Compound	Symmetry	Theory	Volume [Å³/atom]
K6O5Zn2	I-42m	DFT (r2SCAN)	18.9